Within PBEsol+DMFT, NaSr2Fe2N3 (C2/c) (-4.5% uniaxial strain along [100]) is found to have a largest lasting moment of a d shell in the paramagnet of 2.439 μB and a largest instantaneous moment of a d shell of 2.739 μB.

SrPdPt2O6 (Cmmm) was studied in PBEsol+DMFT, where its largest lasting moment of a d shell in the paramagnet equals 0.007 μB and its largest instantaneous moment of a d shell equals 0.848 μB.

Within PBEsol+DMFT, V5S4 (I4/m) (-0.5% uniaxial strain along [001]) is found to have a largest lasting moment of a d shell in the paramagnet of 0.225 μB, a largest instantaneous moment of a d shell of 1.855 μB and a mass enhancement of the quasiparticles of 1.303.

Within PBEsol+DMFT, post-perovskite Fe2O3 (No. 63) (-1.6% biaxial strain parallel to (001)) is found to have a largest lasting moment of a d shell in the paramagnet of 4.727 μB and a largest instantaneous moment of a d shell of 4.752 μB.

TaCo (No. 221) was studied in PBEsol+DMFT (remark: not the ground state), where its largest lasting moment of a d shell in the paramagnet equals 0.714 μB, its largest instantaneous moment of a d shell equals 1.555 μB and its mass enhancement of the quasiparticles equals 1.957.

Within PBEsol+DMFT, LaCu3O4 (Pm-3n) (at 12 GPa) is found to have a largest lasting moment of a d shell in the paramagnet of 0.143 μB, a largest instantaneous moment of a d shell of 0.646 μB and a mass enhancement of the quasiparticles of 1.337.

TaVPd4Ni2 (No. 21) was studied in PBEsol+DMFT, where its largest lasting moment of a d shell in the paramagnet equals 0.966 μB, its largest instantaneous moment of a d shell equals 2.181 μB and its mass enhancement of the quasiparticles equals 1.695.

Within PBEsol+DMFT, Co3Cu2Ni (C2/m) (on the lattice of Co3Cu2Al) is found to have a largest lasting moment of a d shell in the paramagnet of 1.102 μB, a largest instantaneous moment of a d shell of 1.698 μB and a mass enhancement of the quasiparticles of 3.015.

Fe7Co (R-3m) was studied in PBEsol+DMFT, where its largest lasting moment of a d shell in the paramagnet equals 1.896 μB and its largest instantaneous moment of a d shell equals 2.393 μB.

Within PBEsol+DMFT, MnSiN2 (No. 166) (lattice fixed to that of MnCN2) is found to have a largest lasting moment of a d shell in the paramagnet of 3.458 μB and a largest instantaneous moment of a d shell of 3.661 μB.

C10H8Cl2CuI2N2 (No. 2) (uniaxially strained by +1.5% along [100]) was studied in PBEsol+DMFT, where its largest lasting moment of a d shell in the paramagnet equals 0.705 μB and its largest instantaneous moment of a d shell equals 0.858 μB.

Ta2W3Mo4 (P-3m1) was studied in PBEsol+DMFT, where its largest lasting moment of a d shell in the paramagnet equals 0.082 μB, its largest instantaneous moment of a d shell equals 1.715 μB and its mass enhancement of the quasiparticles equals 1.039.

Fe4PtPd (No. 216) (uniaxially strained by -1% along [001]) was studied in PBEsol+DMFT, where its largest lasting moment of a d shell in the paramagnet equals 1.989 μB and its largest instantaneous moment of a d shell equals 2.449 μB.

Within PBEsol+DMFT, Co8Rh3 (No. 12) is found to have a largest lasting moment of a d shell in the paramagnet of 0.739 μB, a largest instantaneous moment of a d shell of 1.641 μB and a mass enhancement of the quasiparticles of 2.036.

Within PBEsol+DMFT, Ti5S2Se4Te4 (P3m1) is found to have a largest lasting moment of a d shell in the paramagnet of 0.139 μB, a largest instantaneous moment of a d shell of 1.566 μB and a mass enhancement of the quasiparticles of 1.137.

Within PBEsol+DMFT, epsilon-Fe3C (-2.25% biaxial strain parallel to (0001)) is found to have a largest lasting moment of a d shell in the paramagnet of 0.957 μB, a largest instantaneous moment of a d shell of 1.995 μB and a mass enhancement of the quasiparticles of 2.319.